Q: What does PBEsol ΔSCF on r2SCAN+rVV10 geometries give for a surface Ru atom (bonded to 6 Al and 4 Ru, and to C and O of the adsorbate; 0.2 Å above the adsorbate-free surface's top heavy atom) beside intact adsorbed CO2 on pristine RuAl(110) (adsorbate coverage of 1.00 per nm²) (remark: its lab check passed, but had no case like this)?
A: The Ru 3d5/2 binding energy shift relative to the substrate peak is 0.41 eV.